## amorphous Ga-Zn oxide (Ga:Zn = 1:2), Zn atom (neighbours O at 1.91, 2.03 and 2.05 Å; H at 1.66 Å; nearest metal Zn at 2.55 Å; 1.66 Å from the defect) at an O vacancy holding two H (charge 0; as two H on metals; the missing O was bonded to 1 Ga and 3 Zn; nearest metals Ga at 1.7 Å, Zn at 2.2 Å, Zn at 2.4 Å, Zn at 2.5 Å and Zn at 3.3 Å)
r2SCAN results
remark: such values missed their lab check; a learned potential made the glass; includes a lasting rearrangement of the glass
⁶⁷Zn quadrupole coupling C_Q (eQV_zz/h): -21.1 MHz
asymmetry η_Q of the quadrupole coupling tensor: 0.67

## bare GaN(10-10) surface, O atom (in C4H10AlO; bonded to C and Al, and to Ga of the surface) of reacted AlMe2(OiPr) (split into C4H10AlO (on Ga and N) and CH3 (on Ga)), adsorption density 1.01 nm⁻²
PBEsol ΔSCF on r²SCAN+rVV10 geometries results
remark: not checked against measurements; other products may be lower
ΔE_B(O 1s) relative to gas-phase Al(CH3)2(OiPr) (O bonded to C and Al): 0.17 eV